First-principles data

MgO (magnesium oxide), vacancy–Al complex (VMg–AlMg), charge 0, spin 1/2, about Cs symmetry, nucleus: Mg with 6 O at 2.00 to 2.22 Å, 2.22 Å from the atom with the most spin | HSE06 (remark: HSE06, which gave the structure, may spread the hole too far; its structure isn't quite that of the measured centre; the isotropic part lacks core polarization) | smallest-magnitude principal value of the ²⁵Mg hyperfine tensor 3.78 MHz | ²⁵Mg A-tensor eigenvalue ranked second by absolute value 6.33 MHz | ²⁵Mg HFC principal component Aii (largest in magnitude) 6.33 MHz